MoTe2 (molybdenum ditelluride) (P-6m2), As atom occupying a Te lattice site (As_Te) (site 2 of 3), 2.38% As; r2SCAN+rVV10; total spin magnetic moment of the cell: 1 Bohr magnetons; maximum atom-resolved spin moment: 0.193 Bohr magnetons
Zr4NbN4 (I4/m), (100) face, 10.6 Å film; HSEsol; near-Fermi-level density of states (DOS, window half-width ≈ 0.2 eV): 0.261 states/eV per atom